{"formula": "Fe2Co2Ni", "sg": "I4mm", "case": "+1.2% shear strain between [110] and [001]", "xc": "PBEsol", "mean density of states in a window of roughly ±0.2 eV centred on E_F [states/eV per atom]": 1.254, "spin polarization around the Fermi energy [%]": -73.94, "maximum site-projected spin moment [μB]": 2.552, "energy relative to the unstrained structure [meV/atom]": 0.683, "σ_shear [GPa]": 1.685}